DFT results

Calculations on Mn2Co3Ga in P63/mmc with r²SCAN yield a density ρ of 7.71 g cm⁻³, an energy above the convex hull of competing phases of 28 meV/atom, a cohesive energy Ec of 4.10 eV atom⁻¹ and a density of states at the Fermi level of 0.35 per eV per atom.
With r2SCAN+rVV10, we obtain for Zn2AlPN4 in Pmn21 a density ρ of 4.92 g cm⁻³ and a cohesive energy Ec of 4.61 eV atom⁻¹.
Calculations on Ra2Sb2Te3 in R-3m with rev-vdW-DF2 yield a density ρ of 5.63 g cm⁻³, an energy above the convex hull of competing phases of 130 meV/atom and a density of states at the Fermi level of 0.01 per eV per atom.
With r²SCAN, we obtain for Mg3MoN4 in C2 a density ρ of 4.52 g cm⁻³, an energy above the convex hull of competing phases of 90 meV/atom and a cohesive energy Ec of 4.65 eV atom⁻¹.
Calculations on Zn2Ti2O5 in Pm with r2SCAN+U yield a density ρ of 4.94 g cm⁻³, an energy above the convex hull of competing phases of 56 meV/atom and a density of states at the Fermi level of 0.05 per eV per atom.
Calculations on Sc2MoN4 in Pnma with r²SCAN yield a density ρ of 4.43 g cm⁻³ and a cohesive energy Ec of 6.08 eV atom⁻¹.
With r2SCAN+rVV10, we obtain for ZnPdGa2Te5 in P63/mmc a density ρ of 5.83 g cm⁻³, an energy above the convex hull of competing phases of 143 meV/atom, a cohesive energy Ec of 3.04 eV atom⁻¹ and a density of states at the Fermi level of 0.25 per eV per atom.
Calculations on vanadium pentoxide in C2/m with r2SCAN+rVV10 yield a density ρ of 3.46 g cm⁻³, an energy above the convex hull of competing phases of 49 meV/atom and a cohesive energy Ec of 5.90 eV atom⁻¹. Experiment gives V2O5 (Pmmn) a density of 3.357 g/cm³ and a cohesive energy of 5.68 eV per atom (atomization enthalpy at 298 K, from measured heats, thermochemical cycle).